ordered CsZnAs0.5P0.5 (space group C2/m)
functional: r²SCAN
remark: doubtful
CBM effective mass: 0.37 m0